Simulation summary

| compound | space group | system | functional | atomic volume [Å³ per atom] |
|---|---|---|---|---|
| ZnInGaO4 | R3m | - | PBE | 12.1 |
| KNaGeAs2 | Ima2, No. 46 | ε_biax = -1.5% in the (001) plane | PET-OMAD-S+D3(BJ) (machine-learned potential) | 25.5 |